tetragonal BrCl2CsPb (No. 123) by HSE03 (remark: doubtful: it includes the strain energy of another functional's geometry) -> ΔH_mix relative to CsPbBr3 (Pm-3m) and CsPbCl3 (Pm-3m) 2.073 meV atom⁻¹
tetragonal BrCl5Cs2Pb2 (No. 139) by DFT (r2SCAN) (remark: doubtful: the cell and its end members may not have kept one structure) -> ΔH_mix relative to CsPbBr3 (Pm-3m) and CsPbCl3 (Pm-3m) 1.659 meV atom⁻¹